DFT results

Ba5Bi6O18 (R3m) was studied in r2SCAN, for the best-conducting or the mean polarisation, where its ħω at interband Im ε = 1 (best-conducting or mean polarization) equals 0.69 eV and its lowest plasmon resonance energy (max-conductivity or avg. polarization) equals 1.24 eV. B1 InSe was studied in r2SCAN+rVV10, for the best-conducting or the mean polarisation, where its ħω at interband Im ε = 1 (best-conducting or mean polarization) equals 2.38 eV and its lowest plasmon resonance energy (max-conductivity or avg. polarization) equals 1.94 eV. HfAl3C3 (P63/mmc) was studied in r2SCAN, for the best-conducting or the mean polarisation, where its ħω at interband Im ε = 1 (best-conducting or mean polarization) equals 2.24 eV and its lowest plasmon resonance energy (max-conductivity or avg. polarization) equals 1.80 eV. rhombohedral K2Nd3Te2Se2S (R3m) was studied in r2SCAN+rVV10, for the best-conducting or the mean polarisation, where its ħω at interband Im ε = 1 (best-conducting or mean polarization) equals 1.66 eV and its lowest plasmon resonance energy (max-conductivity or avg. polarization) equals 0.99 eV. Ca2YP2 (P-3m1) was studied in r2SCAN, for the best-conducting or the mean polarisation, where its ħω at interband Im ε = 1 (best-conducting or mean polarization) equals 1.30 eV and its lowest plasmon resonance energy (max-conductivity or avg. polarization) equals 0.72 eV. tetragonal Ba7O6 (I4/mmm) was studied in r2SCAN, for the best-conducting or the mean polarisation, where its ħω at interband Im ε = 1 (best-conducting or mean polarization) equals 0.90 eV and its lowest plasmon resonance energy (max-conductivity or avg. polarization) equals 0.89 eV. Within r2SCAN, for the best-conducting or the mean polarisation, trigonal ordered Sc0.5Al9.5N9 (P3m1) is found to have a ħω at interband Im ε = 1 (best-conducting or mean polarization) of 0.32 eV and a lowest plasmon resonance energy (max-conductivity or avg. polarization) of 1.36 eV. GaHfN2 (P3m1) was studied in r2SCAN+rVV10, for the best-conducting or the mean polarisation, where its ħω at interband Im ε = 1 (best-conducting or mean polarization) equals 0.80 eV and its lowest plasmon resonance energy (max-conductivity or avg. polarization) equals 2.59 eV.